{"formula": "Ba2NH", "sg": "R-3m", "case": "O on N's site, in the growth that favours it most", "xc": "r2SCAN with HSE06 band edges", "remark": "further charges may be stable", "midgap formation energy [eV]": -0.63}
{"formula": "TaBa₃NaO₆", "sg": "R-3c", "case": "K_Ba, defect formation energy minimized over growth conditions", "xc": "r2SCAN with HSE06 band edges", "midgap formation energy [eV]": -0.49}
{"formula": "trirutile-type Li₂GeF₆", "case": "Sb_Ge, defect formation energy minimized over growth conditions", "xc": "r2SCAN with HSE06 band edges", "midgap formation energy [eV]": 0.22}
{"formula": "AgBiCr2O8", "sg": "I-4", "case": "Sn on Bi's site, in equilibrium with the phases into which the crystal would decompose", "xc": "r2SCAN with HSE06 band edges", "remark": "further charges may be stable; By its imaginary polar vibration the perfect crystal would distort at 0 K, and these numbers are for the undistorted form", "midgap formation energy [eV]": 1.59}
{"formula": "W₂LaRbO₈", "sg": "C2/m", "case": "Rb_La, defect formation energy minimized over growth conditions", "xc": "r2SCAN with HSE06 band edges", "midgap formation energy [eV]": 1.41}
{"formula": "CrVO4-type InPO4", "sg": "Cmcm", "case": "Al on In's site, in the growth that favours it most", "xc": "r2SCAN with HSE06 band edges", "midgap formation energy [eV]": 0.84}
{"formula": "WYN₃", "sg": "C2/c", "case": "Cr_W, defect formation energy minimized over growth conditions", "xc": "r2SCAN with HSE06 band edges", "midgap formation energy [eV]": 1.99}
{"formula": "DyOF", "sg": "R-3m", "case": "O_F, defect formation energy minimized over growth conditions", "xc": "r2SCAN with HSE06 band edges", "midgap formation energy [eV]": -0.56}
{"formula": "AuAgBa₄O₆", "sg": "Cmcm", "case": "Ba_Au, defect formation energy minimized over growth conditions", "xc": "r2SCAN with HSE06 band edges", "remark": "further charges may be stable", "midgap formation energy [eV]": 2.24}
{"formula": "HgMgTe₂", "sg": "I-42d", "case": "Gd_Hg, defect formation energy minimized over growth conditions", "xc": "r2SCAN+rVV10 with HSE06 band edges", "remark": "further charges may be stable", "midgap formation energy [eV]": 1.12}
{"formula": "As₂TeSe₂", "sg": "C2/m", "case": "Te_As, Wyckoff 4i, x = 0.12, y = 0, z = 0.43, growth conditions giving the defect its lowest formation energy", "xc": "r2SCAN+rVV10 with HSE06 band edges", "midgap formation energy [eV]": 0.56}
{"formula": "VTaO₅", "sg": "P2₁/c", "case": "W_Ta, Wyckoff 4e, fractional coordinates (0.06, 0.25, 0.36), defect formation energy minimized over allowed chemical potentials", "xc": "r2SCAN with HSE06 band edges", "remark": "further charges may be stable", "midgap formation energy [eV]": -0.96}
{"formula": "high-temperature BaGeO₃", "case": "Geᵢ, defect formation energy minimized over growth conditions", "xc": "r2SCAN with HSE06 band edges", "midgap formation energy [eV]": 1.31}
{"formula": "Mo₂Ag₂O₇", "sg": "P-1", "case": "Agᵢ, equilibrated with the crystal's decomposition phases", "xc": "r2SCAN with HSE06 band edges", "remark": "further charges may be stable", "midgap formation energy [eV]": 0.70}
{"formula": "C₁₀H₁₄Cl₂N₄O₇P₂", "sg": "C2/c", "case": "F_O, 8f site at (0.16, 0.3, 0.78), in equilibrium with the host's decomposition products", "xc": "r2SCAN+rVV10 with HSE06 band edges", "remark": "further charges may be stable", "midgap formation energy [eV]": 1.09}
{"formula": "AlBa₃F₉", "sg": "Pnma", "case": "Ti_Al, defect formation energy minimized over growth conditions", "xc": "r2SCAN with HSE06 band edges", "midgap formation energy [eV]": -0.37}